Calculated properties

hybrid DFT (HSE06) run on tetragonal intermetallic HfPtPd2 (P4/mmm), palladium-site copper, 25% Cu doping finished: average DOS within approximately ±0.4 eV of the Fermi level = 0.537 states/eV per atom
BEEF-vdW run on MgScGa (P63/mmc), neutral Ga-on-Sc antisite, 36-atom cell, from the pure elements (remark: doubtful: it includes the strain energy of another functional's geometry) finished: defect formation energy = 1.58 eV
DFT (r2SCAN) run on Mn2Ni3Si (P63/mmc) finished: average DOS within approximately ±0.4 eV of the Fermi level = 0.466 states/eV per atom, degree of spin polarisation around E_F = -9.86 %, maximum local spin moment = 3.942 Bohr magnetons
r2SCAN+rVV10 run on A15 PtNb3 (Pm-3n), platinum-site chromium, substituted fraction x = 1/8 finished: average DOS within approximately ±0.4 eV of the Fermi level = 0.921 states/eV per atom